Simulation summary

We ran PBEsol on Fe₅Co₃Mn₂ intermetallic (P4/mmm) (on the lattice of Fe5Co3Pt2) and found that its magnetization M is 2.11 μB per atom.